Calculations on a C atom (bonded to 3 H and C; one of 6 alike) of intact adsorbed W(NtBu)2(NMe2)2 on hydroxylated m-HfO₂(1̄11) with terminal and bridging OH coverages of 2.3 and 2.3 nm⁻² (surface concentration Γ = 0.57 nm⁻²) with r²SCAN+rVV10 (remark: at best metastable, as a reacted form is lower) yield an internuclear distance of the carbon-hydrogen bond of 1.09 Å, a C–C bond length of 1.53 Å and a perpendicular height above the outermost heavy atom of the adsorbate-free substrate of 3.7 Å.